DFT results

Ir(111) with one fcc-bound O atom per four top-layer Ir atoms (2×2 periodicity), Co atom (bonded to 7 C, and to 2 Ir of the surface) of intact adsorbed CoCp(CO)2, surface coverage 0.98 nm⁻² by r2SCAN ΔSCF on r2SCAN+rVV10 geometries (remark: its lab check passed, but had no case like this; partly dissociated, with a bond stretched by over 18%; its calibration, in a metal, may not carry over; at best metastable, as a reacted form is lower; a bond of the surface opens; less sure for a transition metal in a compound) -> E$_B$(Co 2p3/2) (E$_F$ = 0, calibrated to one experimental line) 778.73 eV
amorphous InGaZnO$_4$ cooled from the melt at 3 K/ps, O atom (bonded to 1 In and 2 Ga; 2.68 Å from the defect) at interstitial H (charge -1; as a hydroxyl; nearest metals Ga at 2.5 Å, Zn at 2.5 Å, In at 2.6 Å, In at 2.6 Å and Zn at 3.3 Å) by r2SCAN (remark: not checked against measurements; a learned potential made the glass; it may ionize in a larger cell; metals trap two of the electrons, and in HSE06 such forms are almost never as stable as charge +1; without the cell's charged background, about 0.2 eV higher per unit of positive charge; with the core hole its sign may differ) -> O 1s XPS binding energy shift (initial-state approximation) referenced to the mean of all O sites in the defect-free film -0.18 eV, initial-state ΔBE(O 1s) vs. the same atom without the defect -0.10 eV
H solute at the Ir(111)∥BLG coincidence-lattice interface, most stable interstitial site, one solute atom per 0.83 nm², matched at 13:16 surface cells, rotated by 13.9°, graphene strained by -0.5% and -0.5% by r2SCAN+rVV10 (remark: not checked against measurements; an idealized interface, with no sites tried inside the graphene) -> solute segregation energy, referenced to an interstitial site in bulk Ir (negative values favour segregation) -1.47 eV
methylated amorphous SiO2 (a model of SiOCH), with 2.8 Si-CH3 and 1.4 OH per nm², reaction C-H* + RuO4 → C-(RuO4·H)* at a full inhibitor layer of (dimethylamino)dimethyl(octyl)silane (bound by SiMe2(nOct)(NMe2) + H* → SiC10H23* + C2H7N; 0.7 per nm²), 1.45 nm² cell by r2SCAN+rVV10 (remark: not checked against measurements; an unconfirmed saddle; one patch of a glass that a learned potential made; the slab may have a lower form) -> TS energy relative to separated reactants 0.77 eV, energy barrier with respect to the adsorbed state 1.21 eV, ΔE$_{TS}$, inhibited minus uninhibited surface, each at its best site -0.01 eV
amorphous Si$_3$N$_4$ (NH$_2$: 4.3 nm⁻², NH: 4.3 nm⁻²), N atom (bonded to 2 C and Mo; 1.8 Å above the adsorbate-free surface's top heavy atom) of intact adsorbed Mo(NMe2)4, surface coverage 0.86 nm⁻² by r2SCAN on r2SCAN+rVV10 geometries (remark: one small patch, and a learned potential made the glass; the surface is metastable, as it has a lower form; partly dissociated, with a bond stretched by over 18%; a bond of the surface opens) -> ground-state Bader charge of N -1.21 e, final-state Bader charge of N, including the core-hole charge -1.17 e, ΔN$_{Bader}$ of the adsorbate (core-hole state minus ground state, overestimates charge transfer) 0.13
polar orthorhombic (Pca21) ZrO$_2$ with Ba on 9.38% of the cation sites and compensating vacancies on 4.69% of the O sites, stress-free, Zr$_{29}$Ba$_3$O$_{61}$ SQS supercell, one configuration by LDA (remark: not checked against measurements; the polar phase is strongly distorted) -> bulk modulus K (VRH) 175 GPa, Hill-averaged shear modulus 68 GPa
gaseous CHFI, name: fluoroiodomethyl radical by r2SCAN-D4//ωB97X-D3(BJ) -> adiabatic ionization potential 8.18 eV
the reaction HBr* → Br* + H* on Si-terminated ZrSi2(021) (axes c < a < b) by harmonic transition-state theory on RPBE//rev-vdW-DF2 (remark: the saddle is mainly another motion than the bond's breaking) -> log₁₀(k_−1/s⁻¹), reverse step, per site with θ = 1 for each reacting adsorbate, T = 300 °C -3.2, log10 of the reactive uptake coefficient per gas-surface collision at T = 300 °C -3.5